[B3LYP] 7M-calcium pyrotantalate: ΔH_f = -3.35 eV per atom
[optB88-vdW] α-quartz-type gallium arsenate: ΔH_f = -1.59 eV per atom [experimental value: formation enthalpy = -240.6 kcal/mol (298 K)]